Calculated properties

formula & system & theory & remark & E$_{ads}$ before reaction (negative = bound) [eV] & reaction energy from separated reactants to separated products [eV] \\
\hline
H-covered Si(001)-2×1 & reaction SiCl4(g) + H* → SiCl3* + HCl(g) (exchange with a surface group; the two bonds swap partners) at a surface Ge atom next to Ge, surface supercell of 2.36 nm² & rev-vdW-DF2//r2SCAN+rVV10 & not checked against measurements & -0.28 & 0.19 \\